First-principles data

Calculations on ordered Sr2Cd0.5Zn0.5 (P4/mmm, No. 123) with r²SCAN yield a nearest-neighbour bond length d(Sr–Zn) of 3.39 Å and a nearest-neighbour bond length d(Sr–Cd) of 3.47 Å.
With r²SCAN, we obtain for La4Al (C2/m, No. 12) a volume per atom of 33 Å³/atom.
With r2SCAN+U+rVV10, we obtain for nickel trifluoride (C2/m, No. 12) a hole DOS mass mdh of 16 m_e, a 300 K effective density of valence-band states NV of 1.7e+21 per cm³ and an E(VB) − E(VB−1) in the spin channel of the valence-band maximum of 0.00 eV.
Calculations on HgCd4Cl8 (C2/m) with HSE yield a calculated min. direct gap of 3.37 eV, a calculated band gap with SOC of 2.21 eV and a calculated min. direct gap (incl. SOC) of 3.37 eV.
With r²SCAN, we obtain for Y3Rh3InSn2 (Amm2) an absorption cross section per unit volume of a small sphere in water from 400 to 700 nm of 15 μm²/μm³ and an absorption cross section per unit volume of a small sphere in water from 700 to 1350 nm of 6.9 μm²/μm³.
Calculations on TiNiGa (P-6m2, No. 187) with r²SCAN yield a CIELAB lightness L* of 77, an a* coordinate in CIELAB color space of -2, a b* value of 2 and a C* (CIELAB color) of 2.
With r2SCAN+rVV10, we obtain for CsYCuBr5 (C2/c) a nearest-neighbour bond length d(Cu–Br) of 2.44 Å, a nearest-neighbour bond length d(Y–Br) of 2.76 Å and a nearest-neighbour bond length d(Cs–Br) of 3.46 Å.
With r2SCAN+rVV10, we obtain for RbCuAu2S2 (C2/m, No. 12) a B/G ratio of 2.02, a compressional wave velocity of 2.25 km s⁻¹, a sound velocity vT (shear mode) of 1.23 km s⁻¹, an average acoustic velocity of 1.37 km s⁻¹, a θD of 139 K and a minimum phonon thermal conductivity of 0.31 W m-1 K-1.